We ran rSCAN on the (111) surface of Na2Te (Fm-3m) (8.4 Å film) and found that its valence band maximum below the vacuum level is 4.39 eV.
We ran HSE06@PBE on a (110) film of CdO (about 14 Å thick, with Mg for the outermost Cd) and found that its valence band maximum below the vacuum level is 6.23 eV.
When a (11-20)-oriented alpha-GeTe surface (R3m) (6.2 Å film) is calculated with HSE06@PBE, the valence band maximum below the vacuum level is 4.93 eV.
When the (11-20) surface of delafossite AgRhO2 (R-3m) (6.2 Å film) is calculated with GGA-PBE, the valence band maximum below the vacuum level is 4.45 eV.
When a free-standing 2D crystal of MnPS3 (C2/m) (1 layer) is calculated with HSE (remark: not the ground state), the valence band maximum below the vacuum level is 6.28 eV.
When a free-standing 2D crystal of InSbSeTe2 (R3m) (1 layer) is calculated with PBE+D3(BJ) (remark: doubtful), the valence band maximum below the vacuum level is 5.34 eV.
When a (0001)-oriented 4H-Ge surface (20.0 Å film, hydrogen-capped) is calculated with HSEsol, the valence band maximum below the vacuum level is 4.66 eV.
We ran PBE+D3(BJ) on a free-standing 2D crystal of Sn2HfSe6 (C2/m) (2 layers) and found that its valence band maximum below the vacuum level is 5.80 eV.
When a (1 0 0)-oriented AlIn2P2Sb surface (Imm2) (10.5 Å film) is calculated with GGA-PBE, the valence band maximum below the vacuum level is 4.91 eV.
We ran PBE0@PBE on a (0 0 1)-oriented pyrite-type RuTe2 surface (9.7 Å film) and found that its valence band maximum below the vacuum level is 5.69 eV.
We ran HSE06@PBE on a (11-20)-oriented Pb2SSe surface (R-3m) (8.5 Å film) and found that its valence band maximum below the vacuum level is 5.00 eV.
We ran HSE on a (1 0 0)-oriented SnSi2Ge3 surface (I-4m2) (8.1 Å film, hydrogen-capped) and found that its valence band maximum below the vacuum level is 4.76 eV.
In experiments on CsI (Pm-3m), the ionisation energy is 6.45 eV (photoelectric threshold). We ran RPBE+D3(BJ) on a (1 1 0)-oriented CsCl-type CsI surface (Pm-3m) (12.7 Å film) and found that its valence band maximum below the vacuum level is 4.88 eV.
When a sheet of Ga4Se3S is calculated with GGA-PBE (remark: doubtful), the valence band maximum below the vacuum level is 5.86 eV.
When a free-standing 2D crystal of GeSSe (P3m1) (1 layer) is calculated with PBEsol+D3(BJ) (remark: doubtful), the valence band maximum below the vacuum level is 5.95 eV.
We ran GGA-PBE on a sheet of SbVC2 (R3m) (1 layer) (remark: doubtful) and found that its valence band maximum below the vacuum level is 5.86 eV.